First-principles data

When TcNi₂ (Immm, No. 71) is calculated with r2SCAN, the mass density is 10.25 g cm⁻³, the formation energy ΔE_cp relative to the most competing phases is 70 meV per atom, the cohesive energy (E_coh) is 5.17 eV/atom and the total density of states (TDOS) at E_F is 0.71 per eV per atom.